Formula & System & Theory & Remark & Result \\
\hline
amorphous SiO$_{2}$ surface with an OH density of 4.1 nm⁻² & reaction O-H* + Ru(dmpd)2 → O-Ru(dmpd)* + Hdmpd (Ru(dmpd)2 = bis(2,4-dimethylpentadienyl)ruthenium) at a full inhibitor layer of acetic acid (bound by AcOH + OH* → C2H3O2* + H2O; 3.4 per nm²), in-plane cell area 1.45 nm², pressure of the gas 10 Pa & transition-state theory on optB88-vdW//r2SCAN+rVV10 & not checked against measurements; from a constrained structure, not a true saddle; one patch of a glass that a learned potential made; the slab has a lower form; with estimated vibrations & log10 of the net turnover frequency in s⁻¹ at 150 °C, neglecting competing reactions -6.5; log10 of the net turnover frequency in s⁻¹ at 250 °C, neglecting competing reactions -5.6; log10 of the net turnover frequency in s⁻¹ at 350 °C, neglecting competing reactions -4.9 \\
bare Ru(0001) & reaction Ru(tmm)(CO)3 → C7H5O3Ru* + H* (by C-H scission; Ru(tmm)(CO)3 = tricarbonyl(trimethylenemethane)ruthenium) at a full inhibitor layer of 1,3-dimethylimidazol-2-ylidene (bound by IMe → C5H7N2* + ½ H2; 3.8 per nm²), less one molecule per cell,, 1.57 nm² cell, gas at 10 Pa & transition-state theory on r2SCAN+rVV10 & not checked against measurements; assumes that the H is carried off; from a constrained structure, not a true saddle; the top may be a constrained point on the way into the layer; with estimated vibrations & log10 of the net turnover frequency in s⁻¹ at 150 °C, neglecting competing reactions -0.6; log10 of the net turnover frequency in s⁻¹ at 250 °C, neglecting competing reactions -0.8; log10 of the net turnover frequency in s⁻¹ at 350 °C, neglecting competing reactions -0.8 \\
amorphous HfO$_{2}$ surface with an OH density of 6.7 nm⁻² & reaction O-H* + Hf(OtBu)4 → O-Hf(OtBu)3* + tBuOH (Hf(OtBu)4 = tetrakis(tert-butoxo)hafnium) at a full inhibitor layer of ethanol (bound by EtOH + OH* → C2H5O* + H2O; 5.9 per nm²), in-plane cell area 1.19 nm², pressure of the gas 10 Pa & transition-state theory on HSE06-D3(BJ)//r2SCAN+rVV10 & not checked against measurements; a lower path may exist; crowded by its periodic images; from a constrained structure, not a true saddle; one patch of a glass that a learned potential made; the final products' energy is unknown; with estimated vibrations & log10 of the net turnover frequency in s⁻¹ at 150 °C, neglecting competing reactions -64.2; log10 of the net turnover frequency in s⁻¹ at 250 °C, neglecting competing reactions -53.5; log10 of the net turnover frequency in s⁻¹ at 350 °C, neglecting competing reactions -46.3 \\
β-Si$_{3}$N$_{4}$(0001) surface terminated with 6.0 OH nm⁻² and 6.0 NH nm⁻² & reaction O-H* + Mo(cht)(CO)3 → O-Mo(CO)3(cht·H)* (Mo(cht)(CO)3 = tricarbonyl(cycloheptatriene)molybdenum), in-plane cell area 1.50 nm², pressure of the gas 10 Pa & transition-state theory on optB88-vdW//r2SCAN+rVV10 & r2SCAN+rVV10 missed its lab check on sticking probabilities; the product can fall back, so it assumes a further step that takes 1 s; the slab has a lower form; with estimated vibrations & log10 of the net turnover frequency in s⁻¹ at 150 °C, neglecting competing reactions -7.6; log10 of the net turnover frequency in s⁻¹ at 250 °C, neglecting competing reactions -9.1; log10 of the net turnover frequency in s⁻¹ at 350 °C, neglecting competing reactions -10.2; log10 of the net turnover frequency in s⁻¹ at 450 °C, neglecting competing reactions -10.9 \\
pristine Cu(111) & reaction Ta(NMe2)5 → Ta(NMe2)4* + NMe2* (Ta(NMe2)5 = pentakis(dimethylamido)tantalum) at a full inhibitor layer of acetic acid (bound by AcOH → C2H3O2* + ½ H2; 6.7 per nm²), less one molecule per cell,, in-plane cell area 1.48 nm², pressure of the gas 10 Pa & transition-state theory on r2SCAN+rVV10 & not checked against measurements; a surface atom is drawn up, over an unknown barrier; no saddle was found; the inhibitors move aside, over an unknown barrier; the product can fall back, so it assumes a further step that takes 1 s; the products lie above the transition state; with estimated vibrations & log10 of the net turnover frequency in s⁻¹ at 150 °C, neglecting competing reactions -42.5; log10 of the net turnover frequency in s⁻¹ at 250 °C, neglecting competing reactions -37.2; log10 of the net turnover frequency in s⁻¹ at 350 °C, neglecting competing reactions -33.6 \\
amorphous Al$_{2}$O$_{3}$ surface with an OH density of 7.2 nm⁻² & reaction O-H* + MoO2Cl2 → O-MoO2Cl* + HCl at a full inhibitor layer of iodoethane (bound by EtI + H* → C2H5* + HI; 4.5 per nm²), in-plane cell area 1.11 nm², pressure of the gas 10 Pa & transition-state theory on rev-vdW-DF2//r2SCAN+rVV10 & not checked against measurements; a higher saddle may lie on the way; an unconfirmed saddle; one patch of a glass that a learned potential made; the separated products may be too high; the slab has a lower form; with estimated vibrations & log10 of the net turnover frequency in s⁻¹ at 250 °C, neglecting competing reactions 1.9; log10 of the net turnover frequency in s⁻¹ at 400 °C, neglecting competing reactions 1.3; log10 of the net turnover frequency in s⁻¹ at 550 °C, neglecting competing reactions 0.9 \\
pristine W(110) & reaction Zr(NMe2)4 → Zr(NMe2)3* + NMe2* (Zr(NMe2)4 = tetrakis(dimethylamido)zirconium) at a full inhibitor layer of butanethiol (bound by BuSH → C4H9* + S* + ½ H2; 2.7 per nm²), in-plane cell area 1.48 nm², pressure of the gas 10 Pa & transition-state theory on optB88-vdW//r2SCAN+rVV10 & not checked against measurements; from a constrained structure, not a true saddle; the inhibitors move aside, over an unknown barrier; the product can fall back, so it assumes a further step that takes 1 s; the top may be a constrained point on the way into the layer; with estimated vibrations & log10 of the net turnover frequency in s⁻¹ at 150 °C, neglecting competing reactions -7.7; log10 of the net turnover frequency in s⁻¹ at 250 °C, neglecting competing reactions -10.2; log10 of the net turnover frequency in s⁻¹ at 350 °C, neglecting competing reactions -11.8 \\
amorphous TiO$_{2}$ surface with an OH density of 4.1 nm⁻² & reaction O-H* + HfCp(NMe2)3 → O-Hf(C5H5)(NMe2)2* + HNMe2 (HfCp(NMe2)3 = (cyclopentadienyl)tris(dimethylamido)hafnium), in-plane cell area 1.46 nm², pressure of the gas 10 Pa & transition-state theory on HSE06-D3(BJ)//r2SCAN+rVV10 & r2SCAN+rVV10 missed its lab check on sticking probabilities; an upper limit; no saddle was found; one patch of a glass that a learned potential made; the adsorbed molecule has a nearly broken bond & log10 of the net turnover frequency in s⁻¹ at 150 °C, neglecting competing reactions 4.1; log10 of the net turnover frequency in s⁻¹ at 250 °C, neglecting competing reactions 4.1; log10 of the net turnover frequency in s⁻¹ at 350 °C, neglecting competing reactions 4.0; log10 of the net turnover frequency in s⁻¹ at 450 °C, neglecting competing reactions 4.0 \\
TiN(111) with θ(O) = 1 at the next N sites and θ(H) = 1/3 on top of the O & reaction O-H* + HfCp2Me2 → O-Hf(C5H5)2Me* + CH4 (HfCp2Me2 = bis(cyclopentadienyl)dimethylhafnium), in-plane cell area 0.93 nm², pressure of the gas 10 Pa & transition-state theory on rev-vdW-DF2//r2SCAN+rVV10 & this method missed its lab check on sticking probabilities; a higher saddle may lie on the way & log10 of the net turnover frequency in s⁻¹ at 150 °C, neglecting competing reactions 0.3; log10 of the net turnover frequency in s⁻¹ at 250 °C, neglecting competing reactions -0.1; log10 of the net turnover frequency in s⁻¹ at 350 °C, neglecting competing reactions -0.2; log10 of the net turnover frequency in s⁻¹ at 450 °C, neglecting competing reactions -0.4 \\